DFT results

Crystal	Case	Functional	Remark	Result
reaction Ru(C2H5)Cp(CO)2* → Ru(CH3CH)Cp(CO)2* + H* on Ru(10-15)	-	harmonic transition-state theory on rev-vdW-DF2	this method missed its lab check on barriers	log10 of the forward rate constant in s⁻¹ at 200 °C 6.4; log10 of the forward rate constant in s⁻¹ at 300 °C 7.6; log10 of the forward rate constant in s⁻¹ at 400 °C 8.4; log10 of the reverse rate constant in s⁻¹ at 300 °C, per site at unit coverages -0.8; log10 of the reactive sticking coefficient at 300 °C 0.0
CH₃N(CH)CH₂(ads) → CH₃N(C)CH₂(ads) + H(ads) on Ni-terminated δ-Ni₂Si(100) (axes b < a < c)	-	harmonic transition-state theory on rev-vdW-DF2	this method missed its lab check on barriers	log10 of the forward rate constant in s⁻¹ at 200 °C 4.7; log10 of the forward rate constant in s⁻¹ at 300 °C 6.1; log10 of the forward rate constant in s⁻¹ at 400 °C 7.1; log10 of the reverse rate constant in s⁻¹ at 300 °C, per site at unit coverages 10.1
the reaction SiH2N(C(CH3)(NCH(CH3)2))(CH(CH3)2)* → SiHN(C(CH3)(NCH(CH3)2))(CH(CH3)2)* + H* on Si-terminated CoSi2(111)	-	harmonic transition-state theory on RPBE//rev-vdW-DF2	-	log10 of the forward rate constant in s⁻¹ at 200 °C 8.5; log10 of the forward rate constant in s⁻¹ at 300 °C 9.3; log10 of the forward rate constant in s⁻¹ at 400 °C 9.9; log10 of the reverse rate constant in s⁻¹ at 300 °C, per site at unit coverages 7.3
formation of CHC* and adsorbed atomic carbon from CCHC* on rhodium (111) precovered with O at an areal density of 13.9 at./nm²	slab area 1.01 × 10⁻¹⁴ cm² per cell	harmonic transition-state theory on optB88-vdW//rev-vdW-DF2	the same calculation in rev-vdW-DF2 missed its lab check on clean surfaces' barriers; the surface itself rearranges; the layer rearranges into a higher form than its reference, and a lower one may exist; an adsorbed state may be short-lived; the saddle has no imaginary mode on a rigid slab; the barrier may be too low, as DFT didn't follow the whole path	log10 of the forward rate constant in s⁻¹ at 200 °C -7.6; log10 of the forward rate constant in s⁻¹ at 300 °C -3.8; log10 of the forward rate constant in s⁻¹ at 400 °C -1.2
elementary step CH₂CCH₂* + * → CH₂C* + CH₂* on tetragonal WSi₂(112) with Si termination	-	harmonic transition-state theory on r²SCAN+rVV10//rev-vdW-DF2	the same calculation in rev-vdW-DF2 missed its lab check on barriers; the surface itself rearranges	log10 of the forward rate constant in s⁻¹ at 200 °C 6.7; log10 of the forward rate constant in s⁻¹ at 300 °C 7.8; log10 of the forward rate constant in s⁻¹ at 400 °C 8.5; log10 of the reverse rate constant in s⁻¹ at 300 °C, per site at unit coverages 6.0; log10 of the reactive sticking coefficient at 300 °C 0.0
dissociation of adsorbed (CH₃)₃CN into adsorbed CH₃C(CH₃)N and CH₃ on Si-terminated hexagonal MoSi₂(101̄1)	-	harmonic transition-state theory on optB88-vdW//rev-vdW-DF2	the same calculation in rev-vdW-DF2 missed its lab check on barriers	log10 of the forward rate constant in s⁻¹ at 200 °C -7.2; log10 of the forward rate constant in s⁻¹ at 300 °C -3.5; log10 of the forward rate constant in s⁻¹ at 400 °C -0.9; log10 of the reverse rate constant in s⁻¹ at 300 °C, per site at unit coverages -7.6
CNH(ads) → NH(ads) + C(ads) on Mo(111)	-	harmonic transition-state theory on optB88-vdW//rev-vdW-DF2	the same calculation in rev-vdW-DF2 missed its lab check on barriers	log10 of the forward rate constant in s⁻¹ at 200 °C 7.3; log10 of the forward rate constant in s⁻¹ at 300 °C 8.3; log10 of the forward rate constant in s⁻¹ at 400 °C 9.0; log10 of the reverse rate constant in s⁻¹ at 300 °C, per site at unit coverages 4.2
the reaction CH2CH(O)CHCH* → CH2CH(O)CHC* + H* on Ir(111)	-	harmonic transition-state theory on RPBE//rev-vdW-DF2	-	log10 of the forward rate constant in s⁻¹ at 200 °C 12.1; log10 of the forward rate constant in s⁻¹ at 300 °C 12.2; log10 of the forward rate constant in s⁻¹ at 400 °C 12.4; log10 of the reverse rate constant in s⁻¹ at 300 °C, per site at unit coverages 8.2
Ni(CH₂CHCH₂)(CH₂CHCH)* dissociation into Ni(CH₂CHCH₂)* and CH₂CHCH* on the Al/Ni-terminated NiAl(110) surface	-	harmonic transition-state theory on r²SCAN+rVV10//rev-vdW-DF2	the same calculation in rev-vdW-DF2 missed its lab check on barriers; the saddle has no imaginary mode on a rigid slab	log10 of the forward rate constant in s⁻¹ at 200 °C 6.3; log10 of the forward rate constant in s⁻¹ at 300 °C 7.5; log10 of the forward rate constant in s⁻¹ at 400 °C 8.3; log10 of the reverse rate constant in s⁻¹ at 300 °C, per site at unit coverages 8.4
CH₂CCH* dissociation into CH₂C* and CH* on the N/Ti-terminated TiN(100) surface	-	harmonic transition-state theory on r²SCAN+rVV10//rev-vdW-DF2	the same calculation in rev-vdW-DF2 missed its lab check on barriers	log10 of the forward rate constant in s⁻¹ at 200 °C -10.5; log10 of the forward rate constant in s⁻¹ at 300 °C -6.7; log10 of the forward rate constant in s⁻¹ at 400 °C -4.0; log10 of the reverse rate constant in s⁻¹ at 300 °C, per site at unit coverages 8.6
the reaction Ir(CH2CHCH2)2(CH2CCH2)* → Ir(CH2CHCH2)2* + CH2CCH2* on Si-terminated IrSi(011) (axes b < a < c)	-	harmonic transition-state theory on RPBE//rev-vdW-DF2	the barrier may be far too high, as the path may not begin at the reactant's lowest pose; no saddle was found on the path	log10 of the forward rate constant in s⁻¹ at 200 °C 9.1; log10 of the forward rate constant in s⁻¹ at 300 °C 10.2; log10 of the forward rate constant in s⁻¹ at 400 °C 10.9; log10 of the reverse rate constant in s⁻¹ at 300 °C, per site at unit coverages 8.8
Cu(acac)2* → Cu(acac)* + acac* on Cu(111)	acac: acetylacetonate	harmonic transition-state theory on r²SCAN+rVV10//rev-vdW-DF2	the same calculation in rev-vdW-DF2 missed its lab check on barriers	log10 of the forward rate constant in s⁻¹ at 200 °C 11.4; log10 of the forward rate constant in s⁻¹ at 300 °C 11.7; log10 of the forward rate constant in s⁻¹ at 400 °C 11.8; log10 of the reverse rate constant in s⁻¹ at 300 °C, per site at unit coverages 11.0; log10 of the reactive sticking coefficient at 300 °C 0.0